DFT-HSE06 gives the (100) surface plane of Zn2HgSSe2 in I-4m2, No. 119 (8.0 Å thin film) an electron affinity (EA) of 4.0 eV.
DFT-r2SCAN gives Ca2Fe2Ge2N in C2/m a unit-cell edge length a of 10.70 Å, a b of 3.947 Å, a c of 6.916 Å, a D_calc of 5.112 g/cm³, an average distance from each atom to its closest neighbor of 2.146 Å and a conventional-cell β of 128.6 degrees.
DFT-r2SCAN gives the neutral Zn_Mg defect in Bi4ZnMgSr2 in C2, No. 5 (32 atoms/cell) a mean outward NN displacement Δr around the defect of -0.022 Å and a largest atomic shift in the host crystal of 0.061 Å.
DFT-PBEsol predicts that the (010) surface of MgZn3SeTe3 in Cm (4.3 Å film) has a specific surface energy of 0.3 J/m2.
rVV10 predicts that a sheet of MgAl2Se4 in R-3m (1 layer) has a hole effective mass m_h* harmonically averaged over directions of 0.543 m_0.
DFT-r2SCAN gives the Ni_Ti defect in rutile (titanium dioxide) (1/16 substitution) a substitution energy E_sub of 8.1 eV.
When BeO (P63mc) is measured, the electron affinity is 1.5 eV. DFT-r2SCAN gives the (0001) surface plane of beryllium oxide in P6_3/m, No. 176 (6.9 Å thin film) an electron affinity (EA) of 1.2 eV.
DFT (LDA) gives Ti2Hf2Te3S3Se2 in P1, No. 1 a calculated band-gap energy of 0.0 eV.
DFT-PBEsol gives the neutral C_i defect in SnGaIr2Sr in P4/nmm, No. 129 (30 atoms/cell) a D(E) averaged from about 0.4 eV below to about 0.4 eV above E_F of 0.464 states/eV per atom.
HSE03 gives the (110) surface plane of AlNiPt2Co2 in P4mm, No. 99 (5.7 Å thin film) a magnetic moment per atom of 0.9 μB/atom.
r2SCAN0 predicts that YLa3O6 in R-3, No. 148 has a calculated widest DOS gap near the Fermi level E_F of 6.368 eV and a calculated HOMO-LUMO gap of 6.368 eV.
BEEF-vdW gives the (11-20) surface plane of Al2PSb in R3m, No. 160 (8.2 Å thin film) an electron affinity (EA) of 4.3 eV.